Calculated properties

| Compound | Space group | Case | Theory | Remark | Result |
|---|---|---|---|---|---|
| Al3In3P2Sb4 | P3m1 | - | DFT-r2SCAN | - | lowest zone-center optical phonon frequency (negative if imaginary) 27.63 cm-1 |
| NaKCsP | P-3m1 | - | DFT-PBEsol | doubtful: it relaxed to a cell whose proportions differ from the given one's by over 8% | lowest zone-center optical phonon frequency (negative if imaginary) 40.63 cm-1 |
| WLiRbO4 | I-4 | -3.6% uniaxial strain along [001], other dimensions held | DFT-r2SCAN | - | lowest zone-center optical phonon frequency (negative if imaginary) 82.04 cm-1 |
| Sc2S2Te | Immm | +1.5% biaxial strain in the (100) plane | DFT-PBEsol | - | lowest zone-center optical phonon frequency (negative if imaginary) 48.93 cm-1 |
| NiCrP | P-62m | - | SevenNet-0 (machine-learned potential) | - | lowest zone-center optical phonon frequency (negative if imaginary) -41.40 cm-1 |
| Pb2Cr | I4/mmm | - | DFT-PBEsol | not the ground state | lowest zone-center optical phonon frequency (negative if imaginary) 49.38 cm-1 |
| GaMg2AgS4 | I-42m | - | DFT-r2SCAN | - | lowest zone-center optical phonon frequency (negative if imaginary) 60.87 cm-1; Tr(κ_L)/3 at room temperature 3.627 W/(m·K); lattice thermal conductivity perpendicular to the c axis at room temperature 3.799 W/(m·K); phonon thermal conductivity along the c-axis at room temperature 3.284 W/(m·K); Tr(κ_L)/3 at room temperature with zero isotopic mass variance 3.666 W/(m·K) |
| Cu3AuPd2 | P4/mmm | - | MACE-MPA-0 (machine-learned potential) | - | lowest zone-center optical phonon frequency (negative if imaginary) 84.63 cm-1 |
| In2AlN3 | P-3m1 | - | DFT-PBEsol | - | lowest zone-center optical phonon frequency (negative if imaginary) 113.7 cm-1; Tr(κ_L)/3 at room temperature 8.115 W/(m·K); lattice thermal conductivity perpendicular to the c axis at room temperature 7.834 W/(m·K); phonon thermal conductivity along the c-axis at room temperature 8.677 W/(m·K); Tr(κ_L)/3 at room temperature with zero isotopic mass variance 8.120 W/(m·K) |
| PtNiAs2 | P-3m1 | - | DFT-PBEsol | - | lowest zone-center optical phonon frequency (negative if imaginary) 66.97 cm-1 |
| AlYO2S | P4mm | - | DFT-r2SCAN | - | lowest zone-center optical phonon frequency (negative if imaginary) 208.4 cm-1; Tr(κ_L)/3 at room temperature 24.88 W/(m·K); lattice thermal conductivity perpendicular to the c axis at room temperature 27.55 W/(m·K); phonon thermal conductivity along the c-axis at room temperature 19.56 W/(m·K); Tr(κ_L)/3 at room temperature with zero isotopic mass variance 25.05 W/(m·K) |
| RuScBa2O6 | R-3m | on the lattice of Ba2LaRuO6 | SevenNet-0 (machine-learned potential) | - | lowest zone-center optical phonon frequency (negative if imaginary) -204.9 cm-1 |